DFT results

Formula & Symmetry & System & Method & Remark & Overall reaction energy per atom removed [eV] \\
\hline
ScF3(100) at its sixfold site & - & reaction Sc* + 3 F* + HBr(g) → Sc vacancy + ScF2Br(g) + HF(g) at a top Sc atom (originally bonded to 6 F), 1.62 nm² cell & r2SCAN+rVV10 & this method missed its lab check on which materials etch; includes a rearrangement of the surface; the vacancy's form may be peculiar to r2SCAN+rVV10 & 4.63 \\
fluorinated m-ZrO$_{2}$($\bar{1}$11), F areal density 18.0 × 10¹⁴ cm⁻² & - & reaction Zr* + 4 F* + 2 N2H4(g) → Zr vacancy + ZrF4(N2H4)2(g) at a top Zr atom (originally bonded to 6 F; already out on the surface, 6.4 Å from its lattice site), in a rebuilt form of the surface, 1.33 nm² cell & ωB97M-V//r2SCAN+rVV10 & not checked against measurements; the surface has many rebuilt forms, and lower ones may exist; the surface is metastable, as it has a lower form & 0.35 \\
solid MnCl$_{2}$ & R-3m & etch reaction MnCl2(s) + CH3CN(g) → MnCl2(CH3CN)(g) & HSE06-D3(BJ)//r2SCAN+rVV10 & only r2SCAN+rVV10 has a lab check's verdict & 1.55 \\
amorphous GaF$_{3}$ (a-GaF$_{3}$) & - & reaction Ga* + 3 F* + 2 HCOOH(g) → Ga vacancy + GaF(HCOO)2(g) + 2 HF(g) at a top Ga atom (originally bonded to 5 F), 1.39 nm² cell & ωB97M-V//r2SCAN+rVV10 & r2SCAN+rVV10 missed its lab check on which materials etch; one site of one small amorphous model & 2.42 \\
elemental Ni in bulk form & Fm-3m & etch reaction Ni(s) + 3 CO(g) → Ni(CO)3(g) & r2SCAN+rVV10 & not checked against measurements & -1.45 \\
SnF4(001) & - & reaction Sn* + 4 F* + 3 SiI4(g) → Sn vacancy + SnFI3(g) + 3 SiFI3(g) at a top Sn atom (originally bonded to 6 F), 1.65 nm² cell & ωB97M-V//r2SCAN+rVV10 & r2SCAN+rVV10 missed its lab check on which materials etch & 0.57 \\
solid ZnCl$_{2}$ & Pna21 & etch reaction ZnCl2(s) + SMe2(g) → ZnCl2(SMe2)(g) & HSE06-D3(BJ)//r2SCAN+rVV10 & only r2SCAN+rVV10 has a lab check's verdict & 0.79 \\
rutile-structured SnO$_{2}$(110) after surface fluorination to 9.3 F/nm² & - & reaction Sn* + 4 F* + 3 iPrOH(g) → Sn vacancy + SnF(OiPr)3(g) + 3 HF(g) at a top Sn atom (originally bonded to 5 O and 1 F), 1.29 nm² cell & RPBE//r2SCAN+rVV10 & r2SCAN+rVV10 missed its lab check on which materials etch; sensitive to the slab's thickness & 3.73 \\